First-principles data

β-gallium sesquioxide, C at the O position complexed with Cl at the O position (C_O–Cl_O), charge 0, spin 1/2, on the O site with 3 Ga at a mean 1.91 Å and the O site with 4 Ga at a mean 2.01 Å, about Cs symmetry, nucleus: O with 3 Ga at 1.83 to 1.96 Å, 2.98 Å from the atom with the most spin, mean of 2 alike by HSE (remark: this charge is never the stable one) → net p spin on the atom (in its PAW sphere) 0.030 electrons
ordered Hf0.5Zr0.5O2 (Pc), La at the Hf position complexed with Ta at the Hf position (La_Hf–Ta_Hf), polar orthorhombic phase, Hf and Zr in alternate (001) planes, charge 0, atom: O with 1 Zr at 2.02 Å, 1 Hf at 2.05 Å and 1 La at 2.22 Å, 2.2 Å from the defect by r2SCAN ΔSCF (remark: such values missed their lab check) → core-level O 1s binding-energy shift (relative to the same site in the perfect crystal) -0.27 eV, core-level O 1s binding-energy shift (relative to the mean over O's sites in the perfect crystal) -0.49 eV, initial-state part of the O 1s shift (relative to the same site in the perfect crystal) -0.30 eV, final-state (screening) part of the O 1s shift (relative to the same site in the perfect crystal) 0.03 eV
clean (110) surface of AlSb, reaction SiH4(g) → SiH3* + H* (dissociative adsorption; SiH3 goes to the Sb atom and H to the Al atom) at two bonded surface atoms (bare Al and bare Sb), 1.61 nm² slab cell by HSE06-D3(BJ)//r2SCAN+rVV10 (remark: r2SCAN+rVV10 missed its lab check on barriers) → activation barrier (from the adsorbed state) 1.09 eV, transition-state energy (relative to the separated reactants) 0.57 eV, reverse barrier 1.35 eV, overall barrier (largest rise from any state to a later one) 1.09 eV
surface reaction CH3CH2I_ads → CH3CHI_ads + H_ads on Mo(110) with 10.7 × 10¹⁴ cm⁻² of preadsorbed CO, simulation cell of 1.12 nm² in the surface plane by rev-vdW-DF2 (remark: this method missed its lab check on clean surfaces' barriers; the layer rearranges into a higher form than its reference, and a lower one may exist; an adsorbed state may be short-lived) → reverse activation barrier from the separately adsorbed products 0.64 eV
amorphous Ga-Zn mixed oxide with a molar Ga-to-Zn ratio of 5:1, O atom (bonded to 3 Ga at 1.85 to 1.95 Å), undefected host, quenched structure no. 5 by r²SCAN (remark: such values missed their lab check; a learned potential made the glass) → quadrupole coupling C_Q of ¹⁷O 6.61 MHz, field-gradient asymmetry η 0.23
V_Ga near the HfO2/(110)-oriented GaAs interface, 1.1 Å into the GaAs from interface 2, the lower (110) face of GaAs against HfO2, at a site bonded to 3 As + 1 O, Fermi level at the VBM of GaAs, against α-Ga by r²SCAN (remark: one site in one model; the defect moves or rebonds away from this site; not checked against measurements) → formation energy (charge +1) 2.85 eV, formation energy (charge 0) 2.49 eV, formation energy (charge -1) 2.41 eV
alpha-aluminum(III) oxide (R-3c), Be at the Al position (Be_Al), μ_tot(q = 0) = 1 μB, μ_tot(q = -1) = 0 μB by HSE (remark: such energies were too low in their lab check) → vertical emission energy if radiative (electron capture at charge 0) 5.42 eV, vertical photoionization energy (hole release from charge 0) 2.70 eV
zinc blende gallium monophosphide, S at the P position complexed with interstitial H (S_P–H_i), lowest formation energy configuration for each q by HSE (remark: the pair may not be bound; not checked against measurements) → change in formation energy at a hydrostatic volume change of -1.5% (charge +2, Fermi level at the valence band top) 124 meV, change in formation energy at a hydrostatic volume change of +1.5% (charge +2, Fermi level at the valence band top) -121 meV, change in formation energy at -2% biaxial strain in the (001) plane in the most favourable orientation (charge +2, Fermi level at the valence band top) 324 meV, change in formation energy at +2% biaxial strain in the (001) plane in the most favourable orientation (charge +2, Fermi level at the valence band top) 70 meV, change in formation energy at -1% strain under uniaxial stress along [110] in the most favourable orientation (charge +2, Fermi level at the valence band top) 147 meV, change in formation energy at +1% strain under uniaxial stress along [110] in the most favourable orientation (charge +2, Fermi level at the valence band top) 0 meV
amorphous In-Ga-Zn oxide (In:Ga:Zn = 1:1:2), O atom (bonded to 3 In and 1 Zn; 3.02 Å from the defect) at interstitial H (charge -1; as H on metal; nearest metals Ga at 1.6 Å, In at 2.2 Å, Zn at 2.6 Å, Zn at 2.7 Å and Ga at 3.6 Å) by r²SCAN (remark: not checked against measurements; a learned potential made the glass; usually not the lowest form at this charge; includes a lasting rearrangement of the glass; without the cell's charged background, about 0.2 eV higher per unit of positive charge; with the core hole its sign may differ) → initial-state O 1s binding-energy shift (relative to its element's mean in the defect-free film) -0.18 eV, initial-state O 1s binding-energy shift (relative to the same atom without the defect) -0.04 eV
diamond-cubic germanium (Fd-3m), Co on a lattice site (Co_Ge), at the measured lattice, charge -2, spin 3/2, about Td symmetry, nucleus: Ge with 4 Ge at 2.44 to 2.46 Å, 10.11 Å from the atom with the most spin, mean of 12 alike by PBEsol on HSE06 geometries (remark: the isotropic part lacks core polarization) → isotropic ⁷³Ge hyperfine coupling a -1.75 MHz, axial ⁷³Ge hyperfine coupling b (A∥ = a + 2b) -0.08 MHz
m-hafnium(IV) oxide, La at the Hf position complexed with Sn at the Hf position (La_Hf–Sn_Hf), charge 0, spin 1/2, about C1 symmetry, nucleus: Hf with 7 O at 2.02 to 2.30 Å, 2.16 Å from the atom with the most spin by PBEsol on HSE06 geometries (remark: the isotropic part lacks core polarization) → isotropic ¹⁷⁷Hf hyperfine coupling a -9.20 MHz, axial ¹⁷⁷Hf hyperfine coupling b (A∥ = a + 2b) 1.16 MHz
[Ti(H2O)6]³⁺(aq) + C2O4²⁻(aq) ⇌ [Ti(C2O4)(H2O)4]⁺(aq) + 2 H2O, ligand, in any protonation state: oxalate by ωB97M-V/SMD//B3LYP-D4 with 12 explicit outer waters (remark: this method missed its lab check; the method's mean absolute error on like measurements is 2.5 log units) → log10 of the binding constant at 25 °C 9.6, standard Gibbs energy of reaction at 25 °C -54.9 kJ/mol
CO adsorbed on an amorphous Si3N4 surface carrying 4.3 F and 4.3 NH per nm², non-dissociative adsorption, θ = 0.86 nm⁻² by r2SCAN+rVV10 (remark: not checked against measurements; one small patch, and a learned potential made the glass; the surface is metastable, as it has a lower form; at best metastable, as a reacted form is lower in r2SCAN+rVV10) → adsorption energy (negative if bound) -0.25 eV
amorphous In-Ga mixed oxide with a molar In-to-Ga ratio of 2:1, O atom (neighbours Ga at 2.03 Å (which has 6 O), Ga at 2.03 Å (5 O), In at 2.21 Å (6 O), In at 2.21 Å (6 O)), undefected host, quenched structure no. 2, broadening width 1 eV, energies corrected to reproduce the experimental peak in ZnO by LAK with a full core hole on r2SCAN geometries (remark: such values missed their lab check; a learned potential made the glass) → onset of the O K-edge absorption (where the cross-section reaches 0.25 Mb) 531.94 eV, centroid of the O K-edge absorption (over 528 to 548 eV) 538.74 eV, peak energy of the O K-edge absorption (1st of 3 peaks) 534.7 eV, peak energy of the O K-edge absorption (2nd of 3 peaks) 538.8 eV, peak energy of the O K-edge absorption (3rd of 3 peaks) 541.0 eV
one calcium atom on free-standing graphene with a six-atom hole (one ring) whose 6 rim atoms each carry one fluorine atom by HSE06+rVV10 on r2SCAN+rVV10 geometries (remark: the same calculation in r2SCAN+rVV10 missed its lab check) → energy relative to the free atom (at the transition state for passing through) -1.58 eV, energy relative to an adatom on the pristine sheet (at the transition state for passing through) -0.68 eV
ZnO (P63mc) at a doping level of 2.6×10²¹ cm⁻³ (6.25% substitution of Zn by Ti), neutral dopants repeated periodically, r2SCAN lattice constants of the undoped host, site symmetry m (Cs), SOC neglected by TASK on r2SCAN geometries (remark: not checked against measurements; another form is close in energy, and other methods may prefer it) → dopant scattering potential for electrons (rms matrix element times cell volume, between states 0.60 Å⁻¹ apart and 1.05 eV from the band edge) 24 eV Å³